Calculated properties

Calculations on orthorhombic RuIn$_{2}$ in Fddd with PET-OMAD-S (machine-learned potential) yield a bulk modulus K of 130 GPa.

Calculations on Au3TaSeTe3 in R3m with MACE-MPA-0 (machine-learned potential) yield a bulk modulus K of 25 GPa.

With GGA-PBEsol, we obtain for orthorhombic NbRuPdCu in Pmmm a bulk modulus K of 234 GPa.

Calculations on tetragonal LuCuOTe in P4/nmm with HSE yield a bulk modulus K of 82 GPa.

Calculations on hexagonal Y$_{3}$CuPd$_{2}$In$_{3}$ in P-6 with PET-MAD-S 1.6 (machine-learned potential) yield a bulk modulus K of 79 GPa.

With SevenNet-l3i5 (machine-learned potential), we obtain for Rb2MnGeS4 in I-42m a bulk modulus K of 20 GPa.

Calculations on tetragonal MgPdZn$_{2}$ in P4/mmm with HSE yield a bulk modulus K of 92 GPa.

With PET-MAD-S 1.6 (machine-learned potential), we obtain for trigonal SrTiV$_{2}$O$_{8}$ in P-3m1 a bulk modulus K of 77 GPa.

With GGA-PBEsol, we obtain for hexagonal VMo$_{3}$N$_{4}$ in P-6m2 a bulk modulus K of 375 GPa.

With SevenNet-0 (machine-learned potential), we obtain for CsLi2Sb in Pmmn a bulk modulus K of 14 GPa.

With GGA-PBEsol, we obtain for orthorhombic RhCu$_{2}$Al$_{4}$ in Cmmm a bulk modulus K of 139 GPa.

With GGA-PBEsol, we obtain for orthorhombic SrPbHf$_{2}$S$_{4}$O$_{2}$ in Imm2 a bulk modulus K of 79 GPa.

Calculations on tetragonal CdMg$_{3}$O$_{4}$ in P-4m2 with GGA-PBEsol yield a bulk modulus K of 115 GPa.

With MACE-MPA-0 (machine-learned potential), we obtain for rhombohedral W$_{2}$TaVC$_{4}$ in R-3m a bulk modulus K of 367 GPa.

With PET-OMat-S (machine-learned potential), we obtain for tetragonal ZrTa$_{2}$W in P4/mmm a bulk modulus K of 152 GPa.

With AM05, we obtain for orthorhombic Hg$_{3}$Se$_{2}$Te in Imm2 a bulk modulus K of 45 GPa.